First-principles data

crystal & symmetry & case & method & remark & smallest-magnitude principal component of the carbon-13 HFC tensor [MHz] & ¹³C hyperfine principal value A$_{2}$ (intermediate in magnitude) [MHz] & principal ¹³C hyperfine coupling constant of largest magnitude [MHz] & core-polarization correction to the ¹³C Fermi-contact hyperfine coupling [MHz] \\
\hline
C & Fd$\bar{3}$m, no. 227 & point defect $\mathrm{Zn_{C}}$, charge 0, spin 1, about C2v symmetry, nucleus: C with 4 C at 1.50 to 1.56 Å, 1.5 Å from the atom with the most spin, mean of 2 alike & HSE06 hybrid DFT & - & -3.72 & -6.94 & -8.23 & -0.34 \\
4H-SiC & - & ($\mathrm{Al_{Si}}$ + $\mathrm{Al_{Si}}$) complex, 4H polytype, charge -1, spin 1/2, on the hexagonal site of Si and the hexagonal site of Si, about Cs symmetry, nucleus: C with 4 Si at 1.88 to 1.89 Å, 3.0 Å from the atom with the most spin, mean of 2 alike & HSE06 hybrid DFT & - & -0.76 & -1.35 & 6.15 & -2.61 \\
β-Si$_{3}$N$_{4}$ & - & ($\mathrm{Ti_{Si}}$ + $\mathrm{C_{Si}}$) complex, charge -1, spin 1/2, about Cs symmetry, nucleus: C with 3 N at 1.34 to 1.41 Å, part of the defect, 2.92 Å from the atom with the most spin & HSE06 hybrid DFT & - & 21.4 & 21.4 & 26.4 & -0.54 \\
wurtzite AlN & P6$_{3}$mc, no. 186 & ($\mathrm{C_{N}}$ + $\mathrm{C_{N}}$) complex, charge +1, spin 1/2, about Cs symmetry, nucleus: C with 1 C at 1.61 Å and 4 Al at 1.87 to 2.30 Å, part of the defect and with the most spin, mean of 2 alike & HSE06 hybrid DFT & this charge is never the stable one & -14.9 & -15.7 & 77.5 & -34.9 \\